## La2Rh3Si5 (Ibam, #72)
r2SCAN+rVV10 results
formation energy: -1.01 eV per atom

## FeAl7W8O32 (Cm, #8)
r2SCAN+U results
formation energy: -2.58 eV per atom

## AgIn15As16 (I-43m)
r2SCAN+rVV10 results
formation energy: -0.29 eV per atom

## Y2Al3Si (R-3m, #166)
DFT (r2SCAN) results
formation energy: -0.57 eV per atom

## CuMg2AlTe4 (Pmn2_1, #31)
r2SCAN+rVV10 results
formation energy: -0.69 eV per atom

## Na2InAlS4 (I-4, #82)
r2SCAN+rVV10 results
formation energy: -1.24 eV per atom

## Zr4TaAl3 (I4/mcm, #140)
DFT-PBEsol results
formation energy: -0.36 eV per atom

## Mg2Pt6B (P4/mmm)
DFT (r2SCAN) results
formation energy: -0.61 eV per atom

## Ru2O5 (C2/c, #15)
DFT (r2SCAN) results
formation energy: -1.03 eV per atom

## BaSrFe4O8 (P-31m, #162)
r2SCAN+U results
formation energy: -2.17 eV per atom

## Sb2S (P-3m1, #164)
optB86b-vdW results
formation energy: -0.13 eV per atom

## Sc3VN4 (Cmmm)
DFT (r2SCAN) results
formation energy: -1.93 eV per atom

## Fe5IrSi2 (P-4m2, #115)
DFT (r2SCAN) results
formation energy: -0.30 eV per atom

## InSn6Te8 (R-3, #148)
r2SCAN+rVV10 results
formation energy: -0.20 eV per atom

## BiSbS3 (Pnma)
r2SCAN+rVV10 results
formation energy: -0.38 eV per atom

## ScPt (Pnma, #62)
DFT (r2SCAN) results
formation energy: -1.31 eV per atom
lab value: ScPt (phase not stated): formation enthalpy -209.6 kJ/mol (298 K, high temperature calorimetry)

## Ga7Al8SiSb16 (P1, #1)
HSEsol results
formation energy: -0.19 eV per atom

## Mg2In2S5 (P-3m1, #164)
DFT (r2SCAN) results
formation energy: -1.15 eV per atom

## AgMg2InS4 (Cm, #8)
r2SCAN+rVV10 results
formation energy: -1.07 eV per atom

## BaZn2P2 (P-3m1)
DFT (r2SCAN) results
formation energy: -0.80 eV per atom

## CeCu4Al (Cmmm)
DFT-PBEsol results
formation energy: -0.22 eV per atom

## Bi3SiS6 (P-1, #2)
r2SCAN+rVV10 results
formation energy: -0.46 eV per atom

## Ca16Ge15SiN32 (I-4)
r2SCANh results
formation energy: -0.84 eV per atom

## Y6RuZn5 (Cmmm, #65)
DFT (r2SCAN) results
formation energy: -0.41 eV per atom

## Fe4Ni (R-3m)
DFT (r2SCAN) results
formation energy: -0.04 eV per atom

## LaZnGa (P6_3mc, #186)
r2SCAN+rVV10 results
formation energy: -0.62 eV per atom

## La5Cu4As4O4Cl2 (I4/mmm)
DFT (r2SCAN) results
formation energy: -2.14 eV per atom

## FeSi2 (Cmce)
DFT-PBEsol results
formation energy: -0.55 eV per atom
lab value: formation enthalpy -0.28 eV/atom (β-lebeauite, 298 K)

## ErPd2Ge (Pnma, #62)
DFT (r2SCAN) results
formation energy: -0.95 eV per atom

## BaSb2B2O7 (R32, #155)
r2SCAN+rVV10 results
formation energy: -2.31 eV per atom

## Li2CdSnS4 (Pmn21)
DFT (r2SCAN) results
formation energy: -1.01 eV per atom

## LaPr3 (I4/mmm, #139)
DFT (r2SCAN) results
formation energy: 0.01 eV per atom